Calculated properties

- ordered In₀.₇₅Al₀.₂₅P₀.₇₅As₀.₂₅ (Cm): r2SCAN mean distance from the As site to its 4 nearest neighbours 2.597 Å
- TiPtAl (P63/mmc), -1.2% uniaxial strain along [11-20]: PET-MAD-S 1.6 (machine-learned potential) (remark: without LO-TO splitting) highest zone-center phonon frequency 347 cm⁻¹
- Bi₃Hf₄Zn₄Sb (I4mm): BEEF-vdW (remark: doubtful: it includes the strain energy of another functional's geometry) energy of mixing from ZnHfBi and ZnHfSb in the P4/nmm structure 6.088 meV/atom
- ordered Sn₀.₂₅Ge₀.₇₅O₂ (Immm): r2SCAN+D3(BJ) (remark: doubtful: it includes the strain energy of another functional's geometry) formation energy -1.84 eV per atom